aqueous [Ce(C6H6O7)(H2O)6]⁺, capped square antiprismatic, doublet, ligand bound by 1 alcohol OH and 2 carboxyl O, protonated at carboxyl O and coordinated alcohol O; ligand, in any protonation state: citrate by ωB97M-V/SMD//B3LYP-D4 with no outer waters -> ε_HOMO -8.766 eV, LUMO energy (may be a diffuse state) 0.356 eV, continuum solvation energy -525.5 kJ mol⁻¹, dipole moment relative to the centre of mass 23.26 D
[As(PO₄)(OH)₂]²⁻ dissolved in water, trigonal pyramidal, singlet, ligand bound by 1 phosphoryl O; ligand, in any protonation state: phosphate by ωB97M-V/SMD//B3LYP-D4 with no outer waters -> ε_HOMO -9.191 eV, LUMO energy (may be a diffuse state) 1.230 eV, continuum solvation energy -889.1 kJ mol⁻¹, dipole moment relative to the centre of mass 14.42 D